Simulation summary

hexagonal ScP (space group P63/mmc, No. 194) | HSE06 | calculated band gap: 0.00 eV; vs experimental value: ScP (Fm-3m): band gap = 1.1 eV (p to d gap)
orthorhombic As2SO6 (space group P21212, No. 18) | HSE06 | calculated band gap: 5.79 eV
cubic Zr4Ru7As6 (space group Im-3m, No. 229) | r2SCAN | calculated band gap: 0.00 eV
orthorhombic CrCoB (space group Pnma, No. 62) | r2SCAN | calculated band gap: 0.00 eV
monoclinic CdZn2AsI3 (space group Pm, No. 6) | HSE06 | calculated band gap: 2.33 eV
monoclinic Rb3SmDy2Se6 (space group C2/m, No. 12) | HSE06 (remark: 4f levels left out) | calculated band gap: 2.68 eV
brackebuschite (Pb2MnV2O8(OH)) | r2SCAN+U | calculated band gap: 1.16 eV
triclinic C28H18N4O4S4 (space group P-1, No. 2) | HSE06 | calculated band gap: 1.89 eV